Computed values

compound	symmetry	system	theory	remark	result
monoclinic LaYSiO5	Pc, No. 7	antimony-for-silicon substitution (Sb_{Si}) (site 1 of 2), 1 out of 4	DFT (r2SCAN)	-	a-axis lattice constant 9.411 Å; cell parameter along the b axis 7.208 Å; c-axis lattice parameter 6.875 Å; average nearest-neighbor distance at the 4-coordinate dopant site 1.960 Å; ΔV/V (per-atom volumes) 2.616 %
Mo2SSe3	Pmm2	-	hybrid DFT (HSE06)	-	computed widest DOS gap near the Fermi level E_F 1.236 eV; computed ε(lowest unoccupied) − ε(highest occupied) 1.236 eV
monoclinic Bi2AsS2	C2/m, No. 12	-	PET-OMat-S (machine-learned potential)	-	formation enthalpy -0.20 eV/atom
orthorhombic Cu14ZnSn	Amm2, No. 38	neutral copper vacancy (V_{Cu}) (site 5 of 7), 48-atom supercell, referenced to the pure elements	hybrid DFT (HSE06)	doubtful: it includes the strain energy of another functional's geometry	ΔE_f 1.11 eV
triclinic In12C2P3N	P1, No. 1	-	hybrid DFT (HSE06)	doubtful: it includes the strain energy of another functional's geometry	formation enthalpy 0.34 eV/atom
orthorhombic Sn3Si6C	Imm2, No. 44	-	PET-MAD-S 1.6 (machine-learned potential)	-	Debye temperature (elastic) 382.2 K
monoclinic ScIn3S6	P21/m, No. 11	neutral indium vacancy (V_{In}) (site 2 of 3), calculated in a cell of 40 atoms	hybrid DFT (HSE06)	-	computed widest DOS gap near the Fermi level E_F 1.768 eV; computed ε(lowest unoccupied) − ε(highest occupied) 0.000 eV
monoclinic BiNbO4	C2/c, No. 15	-	DFT (PBEsol)	-	incompressibility 145 GPa
triclinic Cu10In5B5AsS19	P1, No. 1	-	DFT (r2SCAN)	-	a-axis lattice constant 9.719 Å; cell parameter along the b axis 9.736 Å; c-axis lattice parameter 9.759 Å
Sr2AgAuO4	C2/m	neutral Ag-on-Sr antisite, 24-atom cell	DFT (r2SCAN)	-	highest spin magnetic moment among all atomic sites 0.200 μ_B
SrYSe2F	P4/nmm	(100) surface, 8.1 Å film	DFT (PBEsol)	-	surface energy per unit area 0.66 J m-2
HfSnS4	-	phosphorus-for-sulfur substitution (P_{S}) (next to 1 Hf and 2 Sn) in a sheet, x_P = 12.5%	TASK	doubtful	CBM depth below vacuum 5.81 eV
rhombohedral LaYSbBi	R3m, No. 160	-	DFT (PBEsol)	-	elastic stiffness constant C33 83.41 GPa; elastic stiffness constant C44 49.33 GPa; ν_VRH 0.271
rhombohedral Ta2CrMn3	R-3m, No. 166	zinc-for-manganese substitution (Zn_{Mn}), x_Zn = 8.33%	DFT (r2SCAN)	doubtful	a-axis lattice constant 4.973 Å; c-axis lattice parameter 11.70 Å; average nearest-neighbor distance at the 6-coordinate dopant site 2.504 Å; ΔV/V (per-atom volumes) 0.509 %
cubic MnAl(110)	Pm-3m, No. 221	6.2 Å slab	optB86b-vdW	doubtful: it includes the strain energy of another functional's geometry	surface energy per unit area 1.99 J m-2
tetragonal MnPd4Al5	P4/mmm, No. 123	-	DFT (PBEsol)	-	lowest Γ-point phonon frequency excluding acoustic modes (imaginary reported as negative) 67.11 1/cm